First-principles data

Calculations on a (100)-oriented ordered Hg0.2Zn0.8Te surface (space group #44) (8.7 Å thick) with r2SCAN yield a calculated bandgap energy of 1.9 eV.
Calculations on ZrTi2Pd3GeSi2 (space group Cm) with GLLB-SC (remark: doubtful) yield an average electron effective mass of 0.76 m0.